Calculated properties

HSE06 + one-dimensional multiphonon theory gives H in an interstitial position (H_i) in ferroelectric orthorhombic HfO2 (net spin moment: 1 μB for charge 0, 0 μB for charge -1, metastable defect configuration for charge 0) (remark: one charge is never the lowest (negative U); from an extrapolated curve; such values missed their lab check badly, and real capture can be far faster) a direct NMP electron capture cross section, 300 K, charge state 0 of 3.1e-16 cm², a direct NMP electron capture cross section, 150 K, charge state 0 of 1.2e-16 cm², a direct NMP electron capture cross section, 450 K, charge state 0 of 4.8e-16 cm², an electron capture coefficient C_n at 300 K by direct multiphonon capture, initial charge state 0 of 2.7e-09 cm³/s and an E_σ for electron capture near 300 K, initial charge state q = 0 of 0.03 eV.